First-principles data

When the cesium lead iridium hydride CsPbIrH₆ [P3m1, No. 156] is calculated with DFT-r2SCAN, the lattice constant a is 5.155 Å and the lattice constant c is 6.131 Å.
When V_O⁰ (4-fold site) in iron bismuth oxide FeBiO₄ [Cmmm, No. 65] (supercell of 24 atoms) is calculated with DFT-r2SCAN (remark: doubtful: the cell, or its vacuum, may be too small for this result), the mean outward shift of the defect site's first shell of neighbours is -0.268 Å.
When V_P⁰ (site 2 of 4) in CdAl₄P₄Se [R3m, No. 160] (supercell of 40 atoms) is calculated with DFT-HSE06 (remark: doubtful), the calculated widest gap near the Fermi level is 0.831 eV, the net spin moment of the cell is 0.500 μB and the largest spin moment on one atom is 0.051 μB.
When the calcium platinum nickel nitride Ca₂PtNiN [P4/mmm, No. 123] is calculated with r2SCAN+SOC, the density of states within about 0.4 eV of the Fermi level is 0.372 states/eV per atom.